Calculated properties

crystal	system	theory	remark	result
V_O–N complex near the a-HfO2/a-InGa3Zn2O8 interface	d_int = 5.8 Å (in a-HfO2, from interface #1)	HSE06	one site in one model; shallow levels aren't counted; the defect moves or rebonds away from this site; includes a wider rearrangement of the stack; a more oxidized form may be more stable	most stable defect charge state with the Fermi energy at the amorphous InGa3Zn2O8 valence-band edge 5 e
zinc on the aluminum site near the interface of a-Al2O3 on a-InGa3Zn2O8	site in the amorphous InGa3Zn2O8 film, 0.2 Å off interface 1, CN = 5 (O)	HISS	one site in one model; shallow levels aren't counted	most stable defect charge state with the Fermi energy at the amorphous InGa3Zn2O8 valence-band edge 1 e; equilibrium defect charge in the n-type limit, EF = EC of amorphous InGa3Zn2O8 -1 e